Simulation summary

crystal  case  theory  remark  reacting H-C distance at the transition state [Å]  reacting Ru-O distance at the transition state [Å]  reacting O-H distance at the transition state [Å]  reacting Ru-C distance at the transition state [Å]
methylated amorphous SiO2 (a model of SiOCH), with 2.8 Si-CH3 and 1.4 OH per nm²  reaction O-H* + Ru(cymene)(chd) → O-Ru(chd)(cymene·H)* (Ru(cymene)(chd) = (1,3-cyclohexadiene)(p-cymene)ruthenium) at a full inhibitor layer of bis(dimethylamino)dimethylsilane (bound by SiMe2(NMe2)2 + H* → SiC4H12N* + C2H7N; 0.7 per nm²), 1.45 nm² cell  r2SCAN+rVV10  an unconfirmed saddle; one patch of a glass that a learned potential made; the slab may have a lower form  1.38  2.13  1.25  3.25